Computed values

DFT (r2SCAN) run on polar Pca2₁ Hf0.75Zr0.25O2 containing Sc on 6.25% of cation sites together with compensating O-site vacancies on 1.56% of O sites, at zero stress, single quasirandom Hf23Zr7Sc2O63 supercell without domain walls, tensor axes: 1 long axis, 3 along P (P = 0 in fluorite) (remark: not checked against measurements) finished: d33 = -1.4 pm/V, d31 = -3.1 pm/V, d32 = -2.0 pm/V, d15 = -2.9 pm/V, d24 = 7.2 pm/V, effective piezoelectric coefficient d33,f of a clamped film along c = -2.87 pm/V
harmonic transition-state theory on r2SCAN+rVV10//rev-vdW-DF2 run on the reaction CH3CH2CH2CH3* → CH3CH2CH2CH2* + H* on Mo/Si-terminated tetragonal MoSi2(110) (remark: the same calculation in rev-vdW-DF2 missed its lab check on barriers) finished: log10(k_f/s⁻¹) at 200 °C = 1.7, log10(k_f/s⁻¹) at 300 °C = 3.6, log10(k_f/s⁻¹) at 400 °C = 4.9, log10 of the reverse rate constant in s⁻¹ at 300 °C, per site at unit coverages = 6.4, log10 of the reaction probability per incident gas molecule at 300 °C = -7.4
transition-state theory on optB88-vdW//r2SCAN+rVV10 run on bare Mo(110), reaction Mo(NtBu)2(NMe2)2 → Mo(NtBu)(NMe2)2* + NtBu* (Mo(NtBu)2(NMe2)2 = bis(tert-butylimido)bis(dimethylamido)molybdenum) at a full inhibitor layer of butanal (bound by butanal → C4H7O* + ½ H2; 5.9 per nm²), less one molecule per cell,, 1.54 nm² cell, gas at 10 Pa (remark: not checked against measurements; a structure isn't fully relaxed; a surface atom is drawn up, over an unknown barrier; from a constrained structure, not a true saddle; its electronic state is in doubt; the final products' energy is unknown; with estimated vibrations) finished: base-10 logarithm of the per-site net rate in s⁻¹ at 150 °C, assuming no competing reactions = -71.8, base-10 logarithm of the per-site net rate in s⁻¹ at 250 °C, assuming no competing reactions = -59.3, base-10 logarithm of the per-site net rate in s⁻¹ at 350 °C, assuming no competing reactions = -50.8
HSE06 on r2SCAN geometries run on a-InGaZnO (In:Ga:Zn = 1:1:4), O atom (bonded to 1 Ga and 2 Zn; 2.98 Å from the defect) at an O vacancy (charge +2; the missing O was bonded to 1 Ga and 3 Zn; nearest metals Zn at 1.8 Å, Zn at 2.3 Å, Zn at 2.3 Å, Ga at 2.3 Å and Ga at 3.2 Å) (remark: such values missed their lab check; a learned potential made the glass; includes a lasting rearrangement of the glass) finished: C_Q (e²qQ/h) of ¹⁷O = 4.53 MHz
ωB97M-V//ωB97X-D3(BJ) run on gas-phase dissociation MoCp2F⁻ → MoCpF + Cp⁻ (remark: not checked against measurements) finished: dissociation energy (T = 0 K) = 2.38 eV
r2SCAN on r2SCAN+rVV10 geometries run on hydroxylated α-cristobalite SiO2(101) (single silanols, 4.9 OH/nm²), Si atom (in C3H9O3Si; bonded to O and 2 C, and to O of the surface) of the adsorbed product of the step O-SiMe3* + O3 → O-SiMe2(OOOMe)* (earlier: SiMe3(NMe2) binds at O-H and loses NMe2 as HNMe2), θ = 0.61 nm⁻² (remark: the product may have lower forms) finished: Si Bader charge (ground state) = 2.98 e, Bader charge on core-ionised Si, counting the hole's positive charge = 2.51 e, increase in the adsorbate's Bader electron population with the core hole (an overestimate of the charge transfer) = 0.21
rev-vdW-DF2 run on surface reaction CH3CHCH(a) → CH3CCH(a) + H(a) on the N termination of ε-TaN(10-11) (remark: not checked against measurements) finished: Δ_rE for separately adsorbed species = -0.83 eV
CCSD(T)//ωB97X-D3(BJ) run on the gas-phase dissociative electron attachment e⁻ + CFClBr → CFBr + Cl⁻ (remark: not checked against measurements) finished: thermodynamic energy threshold E_thr at 0 K = -1.04 eV